* GaAl2As3 in Pmn21: HISS (remark: doubtful) average electron effective mass 0.32 m₀
* Ba2Pt3PdGa4 in C222, neutral Ga vacancy (site 2 of 3), 30-atom cell: WC density of states N(E) averaged over approximately EF ± 0.4 eV 0.503 states/eV per atom